First-principles data

GaInCoO4 (Imma, #74) / r²SCAN+U / √⟨u²⟩ per Cartesian component for Co at 0 K: 0.040 Å / √⟨u²⟩ per Cartesian component for In at 0 K: 0.032 Å / √⟨u²⟩ per Cartesian component for Ga at 0 K: 0.036 Å / √⟨u²⟩ per Cartesian component for O at 0 K: 0.053 Å
InAsF6 (R-3) / r²SCAN / √⟨u²⟩ per Cartesian component for In at 0 K: 0.064 Å / √⟨u²⟩ per Cartesian component for As at 0 K: 0.048 Å / √⟨u²⟩ per Cartesian component for F at 0 K: 0.079 Å